Ru(0001) surface with a 1/4 ML p(2×2) oxygen adlayer in hcp hollow sites, Ru atom (bonded to 4 O) of intact adsorbed RuO4, coverage 0.99 per nm²
functional: RPBE ΔSCF on r2SCAN+rVV10 geometries
remark: its lab check passed, but had no case like this; partly dissociated, with a bond stretched by over 18%; at best metastable, as a reacted form is lower; less sure for a transition metal in a compound
core-level Ru 3d5/2 binding energy (from the Fermi level, calibrated to one measured line): 281.18 eV
core-level Ru 3d5/2 binding-energy shift (relative to the substrate's own line): 1.19 eV